Computed values

With SevenNet-l3i5 (machine-learned potential), we obtain for Zr on the Bi site (Zr(Bi)) in YBiO3 in C2/c (1-in-8 replacement) a substitutional energy of -4.62 eV.
With r2SCAN+SOC, we obtain for Se on the Sb site (Se(Sb)) in LaYSbBi in R3m (1-in-7 replacement) (remark: doubtful) a substitutional energy of -1.49 eV.
Calculations on Br on the Te site (Br(Te)) (site 2 of 4) in AuGa5Te8 in C2 (1-in-16 replacement) with hybrid DFT (HSE06) (remark: doubtful) yield a substitutional energy of 0.17 eV.
With DFT (r2SCAN), we obtain for H substituting for N in Co3N in P6322 (1 in 6) (remark: doubtful) a substitutional energy of -0.37 eV.
Calculations on Re on the Mo site (Re(Mo)) in TiMoSi in Pnma (1-in-8 replacement) with DFT-PBEsol yield a substitutional energy of 0.08 eV.
Calculations on Mn substituting for Co in ErCoIn5 in P4/mmm (1 in 4) with DFT-PBEsol (remark: doubtful) yield a substitutional energy of 0.54 eV.
With hybrid DFT (HSE06), we obtain for Sn substituting for Ta in Zr2TaRh in P4/mmm (1 in 8) (remark: doubtful: it includes the strain energy of another functional's geometry) a substitutional energy of -0.97 eV.
With DFT (LDA), we obtain for Au on the Sc site (Au(Sc)) in zircon-type ScVO4 in I4_1/amd (1-in-6 replacement) (remark: doubtful: it includes the strain energy of another functional's geometry) a substitutional energy of 11.29 eV.